DFT results

Within MEAM (force field), MnFe2 (Fmmm) is found to have a volume of 11.9 Å³/atom.
Within LDA, CuBaP(11-20) surface (No. 194) (8.2 Å film) is found to have a surface energy of 0.86 J/m2.
WC-type VN(11-20) surface (8.1 Å film) was studied in WC (remark: doubtful: it includes the strain energy of another functional's geometry), where its surface energy equals 3.82 J/m2.
Within PBE, ordered Sn0.3Ge0.4Si0.3 (No. 8) is found to have an energy of formation of 0.09 eV/atom.
Sn2SbCl(11-20) surface (No. 166) (9.0 Å film) was studied in PET-OMAD-S (machine-learned potential), where its surface energy equals 0.34 J/m2.
The neutral tantalum self-interstitial (Ta_i) in Ta3BaO6 (No. 8) (30-atom cell, from the pure elements) was studied in PBE (remark: doubtful: it includes the strain energy of another functional's geometry), where its defect formation energy equals 4.54 eV.
Measurements on AuSb2 (Pa-3) find a formation enthalpy of -19.5 kJ/mol (298 K). Within PBE, aurostibite (AuSb2) is found to have an energy of formation of -0.08 eV/atom.
Within PBEsol, the (11-20) surface of CuPt-ordered In2AsSb (R3m) (4.5 Å film) is found to have an ionization energy of 4.96 eV.